{"formula": "SmPtSi3", "sg": "No. 42", "xc": "DFT (PBE)", "computed band gap [eV]": 0.00}
{"formula": "Hf3ZrS4Se4", "sg": "No. 156", "case": "2D sheet, layer number N = 1", "xc": "r2SCAN+rVV10", "remark": "doubtful: it includes the strain energy of another functional's geometry", "formation energy [eV per atom]": -1.64}
{"formula": "trigonal lithium metaniobate", "case": "(11-20) face, film thickness 5.2 Å", "xc": "PET-OMAD-S (machine-learned potential)", "surface energy [J/m²]": 0.99}
{"formula": "Sn3Ge3N8", "sg": "No. 166", "xc": "DFT (PBEsol)", "lattice constant a [Å]": 6.121, "lattice constant c [Å]": 14.97}
{"formula": "NbSb2 (niobium diantimonide)", "sg": "No. 12", "case": "(010) face, film thickness 3.6 Å", "xc": "WC", "computed band gap [eV]": 0.00}
{"formula": "In5PAs2Sb2", "sg": "R3m", "xc": "DFT (LDA)", "remark": "doubtful: it includes the strain energy of another functional's geometry", "formation energy [eV per atom]": -0.11}
{"formula": "BN", "sg": "Fmm2", "case": "sheet, 1 layer", "xc": "optB88-vdW", "computed band gap [eV]": 4.62, "measured": "BN (hexagonal, P63/mmc): band gap = 5.9 eV (monolayer, 298 K, approximate value)"}
{"formula": "GeBi2Te4", "sg": "R-3m", "case": "sheet, 1 layer", "xc": "rVV10", "formation energy [eV per atom]": -0.13}